Simulation summary

Crystal  Symmetry  System  Method  Remark  Result
gas-phase dissociative ionization e⁻ + RuCp(allyl)(CO) → Ru(allyl)(CO)⁺ + Cp + 2 e⁻  -  -  r²SCAN-D4//ωB97X-D3(BJ)  not checked against measurements  E_th (thermochemical, 0 K) 11.17 eV
bare tungsten(110)  -  reaction [C4H10O3P]H* + HfCp(NMe2)3 → [C4H10O3P]Hf(C5H5)(NMe2)2* + HNMe2 (HfCp(NMe2)3 = (cyclopentadienyl)tris(dimethylamido)hafnium) at a full inhibitor layer of butylphosphonic acid (bound by BuPO3H2 → PC4H10O3* + ½ H2; 5.4 per nm²), slab cell with a surface area of 1.48 nm²  optB88-vdW//r²SCAN+rVV10  not checked against measurements; from a constrained structure, not a true saddle  apparent barrier (transition state vs. separated reactants) 5.45 eV; E_a from the adsorbed state 6.36 eV
gas-phase dissociative ionization e⁻ + P(vinyl)3 → P(vinyl)2 + C2H3⁺ + 2 e⁻  -  -  ωB97M-V//ωB97X-D3(BJ)  not checked against measurements  E_th (thermochemical, 0 K) 11.60 eV
gas-phase reaction Al(CH3CH(CH2)CH3)2(iPr-amd) → Al(CH3CH(CH2)CH3)(iPr-amd)(CH3) + CH3CHCH2  -  iPr-amd: N,N'-diisopropylacetamidinate  PBE0-D3(BJ)  -  ν‡ (magnitude of the imaginary frequency) 423 cm⁻¹; breaking C–C bond length in the transition state 2.222 Å; d(Al–C) at the transition state for the bond being cleaved 2.075 Å; length of the forming Al-C bond in the transition state 2.225 Å
missing oxygen atom in amorphous In-Ga-Zn oxide with In, Ga and Zn in the atomic ratio 2:3:1  -  174-atom model no. 7  DD-PBE0 + transition-state theory with r²SCAN prefactors  a learned potential made the glass; not checked against measurements; a lower path may be missing  log D (base 10, D in cm²/s) for the +2 charge state at 100 °C -24.6; log D (base 10, D in cm²/s) for the +2 charge state at 200 °C -19.6; log D (base 10, D in cm²/s) for the +2 charge state at 300 °C -16.3; log D (base 10, D in cm²/s) for the +2 charge state at 400 °C -13.9
In-Ga-O in the amorphous phase (In:Ga at. ratio 1:1)  -  Ga atom (neighbours O at 1.82, 1.85, 1.90 and 2.31 Å; H at 1.69 Å; nearest metal Ga at 2.95 Å; 1.69 Å from the defect) at an O vacancy holding one H (charge +1; as H on metal; the missing O was bonded to 3 In and 1 Ga; nearest metals Ga at 1.8 Å, In at 2.3 Å, In at 2.4 Å, Ga at 3.2 Å and In at 3.3 Å)  HSE06 ΔSCF on r²SCAN geometries  not checked against measurements; a learned potential made the glass; without the cell's charged background, about 0.2 eV higher per unit of positive charge  gallium 2p core-level binding energy minus its mean value in the film without defects 0.08 eV
bare Ru(0001)  -  reaction Ru(dmbd)(CO)3 → Ru(dmbd)(CO)3* (between the inhibitors; Ru(dmbd)(CO)3 = tricarbonyl(2,3-dimethylbutadiene)ruthenium) at a full inhibitor layer of acetylacetone (enol) (bound by Hacac → C5H7O2* + ½ H2; 2.5 per nm²), less one molecule per cell,, 1.57 nm² cell  optB88-vdW//r²SCAN+rVV10  not checked against measurements; the top may be a constrained point on the way into the layer  apparent barrier (transition state vs. separated reactants) -0.39 eV; E_a from the adsorbed state 0.51 eV
elemental rhodium (Rh)  Fm-3m, No. 225  free-standing (111) slab, 1.76 nm thick,, 8-atomic-layer film with current flowing along [1-21] at 300 K  RPBE on rescaled r²SCAN geometries  not checked against measurements; the relaxation wasn't fully converged; functionals differ widely on its moments  Sharvin conductance per width G_Sh/W at a Fermi-level offset of -0.2 eV 44.1 G₀/nm; Sharvin conductance per width G_Sh/W at a Fermi-level offset of -0.1 eV 40.9 G₀/nm; Sharvin conductance per width G_Sh/W at a Fermi-level offset of +0.1 eV 40.5 G₀/nm; Sharvin conductance per width G_Sh/W at a Fermi-level offset of +0.2 eV 39.9 G₀/nm